DFT results

| compound | symmetry | case | functional | remark | result | measured |
|---|---|---|---|---|---|---|
| Ca4YO(BO3)3 | Cm | - | r²SCAN+U, scaled to measurement | - | r²SCAN+U emission energy E_em of Mn²⁺ 2.05 eV | - |
| Au2Ga | Cmc2_1 | - | r2SCAN | with most of the surface rearranged | elongation of the equilibrium crystal habit 1.07; flatness of the Wulff construction 1.275; dominant facet family's share of the equilibrium crystal shape (ECS) area 26 %; surface energy weighted by Wulff facet area fractions 0.71 J/m2; ΔE_f (5 nm particle) -0.038 eV/atom; equilibrium morphology sphericity 0.94 | - |
| GeSiSe3 | C2/m | - | HSE06 | - | calculated E_g 1.42 eV | - |
| BaNiSi | P2_1/c | (100) surface, slab: large | BEEF-vdW, on RPBE's structures | - | O adsorption energy (BEEF-vdW) -1.75 eV | - |
| RbYO2 | R-3m | - | r2SCAN | - | V/N 17.1 Å^3/atom | - |
| luzonite-type InGa3As4 | - | - | r²SCAN+rVV10 | - | shear modulus of elasticity 41 GPa; Young modulus 103 GPa | - |
| AlAsO3 | R-3 | - | HSE06 | - | HSE06 conduction-band complexity factor 6.2; effective mass m* of electrons along the axis of smallest mass from the HSE06 hybrid functional 1.23 mₑ; largest principal electron effective mass (HSE06) 2.26 mₑ; minimum vertical separation between the two lowest conduction bands near the CBM (HSE06) 0.39 eV; assured electron Fermi-surface complexity factor N_v*K* at the HSE06 level 6.2; assured electron DOS mass m_de calculated with the HSE06 hybrid functional 4.88 mₑ | - |
| Ti8GeSi7 | P-1 | - | r2SCAN | - | ρ 4.55 g/cm³; decomposition energy ΔE_d (compound minus competing phases) 8 meV/atom; cohesive energy (E_coh) 5.40 eV/atom; DOS at the Fermi level 0.24 per eV per atom | - |
| Zr7SnO16 | P1 | - | r2SCAN | - | total magnetic moment per atom 0.00 μB/atom | - |
| Cu2ZnO4 | I4_1/amd | - | HSE06 | - | calculated E_g 2.26 eV | - |
| MgNi4O8 | Imm2 | - | r²SCAN+U | - | bulk modulus K 148 GPa | - |
| chalcopyrite CdSnP2 | I-42d | start: r²SCAN | GW (G0W0@r²SCAN) | - | calculated E_g 1.13 eV | band gap 1.23 eV (77 K, direct, A transition, photoluminescence) |
| CuGaSnSe4 | I-4 | - | HSE06 | - | calculated direct band gap 1.41 eV | - |
| Ti3NbIr2 | P4mm | - | r2SCAN | - | E_surf for the lowest-energy termination of the most easily formed face 2.26 J/m2; work function of the most stable termination of the lowest-energy surface 4.17 eV | - |
| zinc-blende AlP | F-43m | - | r2SCAN | - | V/N 20.6 Å^3/atom | - |
| chalcopyrite ZnSiP2 | - | (110) surface | DD-RSH-CAM, as a correction to r²SCAN | - | electron affinity χ calculated with DD-RSH-CAM 3.87 eV; E_vac − E_VBM (DD-RSH-CAM, lowest-energy surface) 5.90 eV | - |
| Be15Sn16CP32 | P-4 | (112) surface | r2SCAN | - | surface energy σ 0.84 J/m2 | - |
| PtSi64 | R-3m | interstitial Mg | the study of a defect (r²SCAN, against HSE06's band edges) | - | E_form (mid-gap Fermi level, growth conditions favoring the defect) 2.67 eV; ΔE_f of the interstitial (E_F at mid-gap, μ of the pure element) 1.56 eV | - |
| RhSbS | P2_13 | - | r²SCAN+rVV10 | - | total magnetic moment per atom 0.00 μB/atom | - |
| TaSb3O8 | Pc | - | r2SCAN | - | ρ 7.00 g/cm³; decomposition energy ΔE_d (compound minus competing phases) -1 meV/atom; cohesive energy (E_coh) 5.15 eV/atom | - |
| cryolite-type Na3CrF6 | - | - | r2SCAN | - | surface energy weighted by Wulff facet area fractions 0.56 J/m2; dominant facet family's share of the equilibrium crystal shape (ECS) area 23 %; flatness of the Wulff construction 1.02; elongation of the equilibrium crystal habit 1.002; equilibrium morphology sphericity 0.94; ΔE_f (5 nm particle) -3.047 eV/atom | - |
| Cu2MgSiSe2S2 | Pmn2_1 | - | HSE06 | - | calculated direct band gap 2.43 eV; calculated band gap including spin-orbit coupling 2.41 eV; ρ 4.06 g/cm³; decomposition energy ΔE_d (compound minus competing phases) 12 meV/atom | - |
| BiMg2VO6 | Cmcm | - | HSE06 | - | ΔE_f -2.33 eV/atom | - |
| PbAu3O6 | C2/m | - | r2SCAN | - | bulk modulus K 80 GPa | - |
| CoSn3Ge8Te12 | P1 | - | r2SCAN | - | V/N 29.1 Å^3/atom | - |
| cubic Ti2C | - | (111) surface | r²SCAN+rVV10 | - | surface energy σ 2.65 J/m2 | - |
| Zr2CN | R-3m | (10-14) surface | RPBE | - | E_ads(O) from RPBE 0.029 eV | - |
| KTc3As2 | C2/m | - | r2SCAN | - | E_surf for the lowest-energy termination of the most easily formed face 0.28 J/m2; work function of the most stable termination of the lowest-energy surface 1.61 eV | - |
| Li2PdAl | F-43m | (100) surface | r2SCAN | - | surface energy σ 1.09 J/m2 | - |
| enargite-type Cu3PS4 | - | - | r²SCAN+rVV10 | - | total magnetic moment per atom 0.00 μB/atom | - |
| CaZr3N4 | Pm-3m | - | r2SCAN | - | total magnetic moment per atom 0.00 μB/atom | - |
| beta-HfMo2O8 | - | (11-1) surface | r2SCAN | - | surface energy σ 0.62 J/m2 | - |